DFT results

When a Zn atom (bonded to 4 O at 1.94 to 2.10 Å) in amorphous mixed oxide of indium, gallium and zinc in the atomic proportions 3:1:2 (quenched, defect-free, sample ID 7) is calculated with DFT (r2SCAN) (remark: such values missed their lab check; a learned potential made the glass), the quadrupole coupling C_Q of ⁶⁷Zn is 17.0 MHz and the field-gradient asymmetry η is 0.86.
We ran r2SCAN+rVV10 on the reaction P(SiH3)3(g) → P(SiH3)2* + SiH3* (dissociative adsorption) at two neighbouring rebonded atoms at a step's foot (bare Si and bare Si) on H-covered Si(001)-(2×1) with rebonded SB step edges, apart from the reacting sites (4.73 nm² surface cell) (remark: not checked against measurements) and found that its adsorption energy before reaction (negative if bound) is -1.52 eV and its reaction energy (from the separated reactants to the product) is -2.87 eV.
We ran RPBE//rev-vdW-DF2 on the step TaI5* + H* → TaI4* + HI* on Al3Ta(110) with Al termination (remark: this method puts whole depositions too far uphill) and found that its reaction energy (each species adsorbed separately) is 0.00 eV.
We ran r2SCAN + Boltzmann transport with a constant relaxation time on CsCl-type YTl [Pm-3m] (r2SCAN structure) (remark: this method missed its lab check on Hall coefficients for a constant mean free path) and found that its ordinary weak-field Hall coefficient at 295 K (negative if electron-like) is -8.82 ×10⁻¹⁰ m³/C.
We ran ωB97M-V//ωB97X-D3(BJ) on the reaction SeS2⁺(g, rearranged) → SeS⁺(g) + S(g) (remark: not checked against measurements) and found that its dissociation energy at 0 K is 2.93 eV.
When gaseous Fe(CO) (name: carbonyliron) is calculated with ωB97X-D3(BJ) (remark: a ground state's spin is unsure; the neutral has a lower form), the Hirshfeld charge on the Fe atom is 0.07 e, the Hirshfeld charge on the carbonyl ligand is -0.07 e, the Hirshfeld spin population on the Fe atom is 4.14 and the Hirshfeld spin population on the carbonyl ligand is -0.14.
We ran ωB97X-D3(BJ) on the gas-phase Ir(CH2CHCH2)(CO)2 + SiH2Cl2 → Ir(CH2CHCH2)(SiH2Cl)Cl(CO)2 oxidative addition transition state (singlet reaction channel) and found that its Si-Cl distance (breaking bond) is 2.18 Å, its Si-Cl Mayer bond order (breaking bond) is 0.89, its Ir-Si distance (forming bond) is 2.66 Å, its Ir-Si Mayer bond order (forming bond) is 0.42, its Ir-Cl distance (forming bond) is 2.57 Å and its Ir-Cl Mayer bond order (forming bond) is 0.28.
When diffusion of the pair of substitutional Cl and a vacancy on Ni sites along the Σ3 (111)[1-10] symmetric tilt grain boundary in CsCl-type NiAl is calculated with RPBE (remark: not checked against measurements; a lower path may exist), the migration barrier (along [1-10]) is 2.43 eV, the migration barrier (along [11-2]) is 2.43 eV, the migration barrier in the easiest direction minus the bulk's is -0.15 eV and the migration barrier in the easiest direction minus the bulk's, plus the segregation energy is -2.27 eV.
We ran CCSD(T)//ωB97X-D3(BJ) on the Ga⁻ + NCO channel in DEA to Ga(NCO) in the gas phase (remark: not checked against measurements; an atom's spin-orbit lowering may be too small) and found that its thermochemical threshold energy at 0 K is 4.40 eV.
We ran r2SCAN+rVV10 on a rearranged OH-bearing amorphous InGaZnO4 surface at an adsorbed HCl coverage of 5.2 nm⁻² (1.16 nm² surface cell) (remark: a rebuilt layer, which a real surface needn't reach; one patch of a glass that a learned potential made) and found that its mean Bader charge before the modification (lifted surface Zn bonded to 3 Cl of the added atoms) is 1.33 e, its mean Bader charge after the modification (lifted surface Zn bonded to 3 Cl of the added atoms) is 1.21 e, its mean length of the intact back bonds to O before the modification (lifted surface Zn bonded to 3 Cl of the added atoms) is 1.939 Å and its mean length of the intact back bonds to O after the modification (lifted surface Zn bonded to 3 Cl of the added atoms) is 1.942 Å.
We ran scalar-relativistic Hartree-Fock on a two-atom system of uncharged N and Mg in free space (lowest state found, referenced to the free atoms) (remark: not checked against measurements) and found that its interaction energy (0.07 Å apart) is 10911.7 eV, its interaction energy (0.1 Å apart) is 6483.3 eV, its interaction energy (0.125 Å apart) is 4551.2 eV, its interaction energy (0.15 Å apart) is 3358.2 eV, its interaction energy (0.2 Å apart) is 2037.8 eV and its interaction energy (0.25 Å apart) is 1345.4 eV.
When one impact of a neutral 75 eV Ar atom on bare Cu(111) (incident along the normal, aimed at a point 0.1 Å from the highest Cu atom, on a line that passes 0.10 Å from Cu at the top and 1.36 Å from Cu 2.1 Å below the top, slab at 0 K, depths below the host's highest atom, negative above it) is calculated with r2SCAN molecular dynamics (remark: the pseudopotentials make the closest collision's repulsion too high; one trajectory, not a mean), the gain in potential energy (at 124.7 fs) is 34.76 eV and the gain in potential energy (at 166.4 fs) is 26.44 eV.
We ran rev-vdW-DF2 on C2 adsorbed on Si-terminated IrSi(011) (axes b < a < c) (remark: this method missed its lab check) and found that its formation energy (against CH4(g) and H2(g)) is 4.34 eV.
We ran r2SCAN-D4//ωB97X-D3(BJ) on the gas-phase ion-pair formation e⁻ + Si(nPr)Cl3 → SiCl3⁻ + nPr⁺ (rearranged) + e⁻ (remark: not checked against measurements) and found that its thermochemical threshold energy at 0 K is 8.09 eV.
When the reaction N(CH3)3* + O* → CH3N(CH2)CH3* + OH* on W(110) is calculated with optB88-vdW//rev-vdW-DF2 (remark: not checked against measurements), the reaction energy (each species adsorbed separately) is 0.57 eV.
We ran ωB97X-D3(BJ) on the transition state of the gas-phase ligand exchange BBr3 + BH3 → BHBr2 + BH2Br (singlet path, step 1 of 2) and found that its B-Br distance (bond that the reaction forms) is 2.45 Å and its B-Br Mayer bond order (bond that the reaction forms) is 0.36.
We ran LAK on r2SCAN geometries on an O atom (bonded to 2 In and 1 Ga at 1.88 to 2.09 Å) in In-Ga-O in the amorphous phase (In:Ga at. ratio 1:1) (quenched, defect-free, sample ID 1) (remark: such values missed their lab check; a learned potential made the glass; the sign means little, as η is near 1) and found that its quadrupole coupling C_Q of ¹⁷O is 4.52 MHz.
When SiF2* -> SiF* + F* on PtSi(011) with Si termination, in the b < a < c setting is calculated with r2SCAN+rVV10//rev-vdW-DF2 (remark: the same calculation in rev-vdW-DF2 missed its lab check), the activation barrier from the adsorbed reactant is 0.71 eV and the energy of the transition state relative to the gas-phase reactant is -1.59 eV.
When wurtzite AlN with La on 8.33% of the cation sites ((0001) film at -3% biaxial strain, one quasi-random Al44La4N48 cell) is calculated with DFT-LDA (remark: the same calculation in HSE06 missed its lab check), the calculated band gap (counting any defect levels) is 2.93 eV.
When Cu substituting for Al at the Σ5 (210)[001] symmetric tilt grain boundary in L1_2-Al3Sc (1 solute atom per 1.12 nm²) is calculated with RPBE (remark: not checked against measurements), the segregation energy from a substitutional site in bulk Al3Sc (negative if bound) (most stable site) is -0.51 eV.
When the reaction CCHCH(O)CHCCC* → CCHCH(O)CHCC* + C* on Ru(10-11) is calculated with rev-vdW-DF2 (remark: this method missed its lab check), the activation barrier from the adsorbed reactant is 1.38 eV.
When the reaction SiMe2(NMe2)2 → SiMe2(NMe2)* + NMe2* (SiMe2(NMe2)2 = bis(dimethylamino)dimethylsilane) on bare (100) face of TiN (1.16 nm² supercell) is calculated with rev-vdW-DF2//r2SCAN+rVV10 (remark: not checked against measurements), the reaction energy (from the separated reactants to the adsorbed products, with the surface annealed) is -1.19 eV.
We ran r2SCAN-D4//ωB97X-D3(BJ) on gaseous InMe2(NMe2) (name: (dimethylamido)dimethylindium) (remark: not checked against measurements) and found that its vertical ionization energy is 7.27 eV, its adiabatic ionization energy is 6.75 eV, its adiabatic electron affinity is 0.44 eV and its anion vertical detachment energy is 1.06 eV.
We ran DFT (PBEsol) on ZrO2 in the tetragonal P42/nmc structure with Ca replacing 3.12% of the cations, charge-balanced by vacancies on 1.56% of the O sites (-3% biaxial strain relative to the polar phase's (001) plane, lowest-energy orientation for this phase, one Zr31CaO63 SQS cell) (remark: the same calculation in r2SCAN+rVV10 missed its lab check) and found that its mean static permittivity (at fixed strain) is 39.2, its static permittivity normal to the film (at fixed strain, with its fourfold axis along the film's normal) is 20.5, its lowest principal static permittivity (at fixed strain) is 20.5, its middle principal static permittivity (at fixed strain) is 43.8 and its highest principal static permittivity (at fixed strain) is 53.4.